Simulation summary

Q: What does r²SCAN give for As3 Ga1 In3 N1 (P3m1, No. 156)?
A: The energy of formation is -0.2 eV per atom.

Task: estimate the GGA-PBEsol result for Ni1 Pd1 Sr1 Zn1 (R3m, No. 160).
Answer: volume 20 Å³ per atom